Computed values

Compound, Case, Functional, Remark, per-cell infrared absorption intensity for light polarized normal to the surface [km/mol]
"hydroxylated α-cristobalite SiO2(101) (single silanols, 4.9 OH/nm²)", "band of the Si-O stretch of O bonded to Hf and Si (mixed with the Hf-O stretch of O bonded to Hf and Si; one mode per cell) at the reacting site before the step O-HfI3* + H2O → O-HfI2(OH)* + HI (earlier: HfI4 binds at O-H and loses I as HI), 1.6 nm² cell", GGA-PBEsol, not checked against measurements, 380